DFT results

slab model of the orthorhombic Pca21 ZrO<sub>2</sub> (111) surface (free-standing, 8 cation layers), polar c axis, 4 O replaced with F (2 F per O) on each face of a 46 Å² surface cell | r²SCAN+rVV10 (remark: not checked against measurements) | out-of-plane distance between metal-ion layers 7 and 8, numbered from the positively poled face 3.250 angstrom
a free-standing (101) film of 8 cation layers cut from polar orthorhombic (Pca21) HfO2, polar axis c, with 3 H2O taken up on each face per 36 Å² cell | r²SCAN+rVV10 (remark: not checked against measurements; it may have no barrier to the lower form; only metastable) | out-of-plane distance between metal-ion layers 7 and 8, numbered from the positively poled face 1.862 angstrom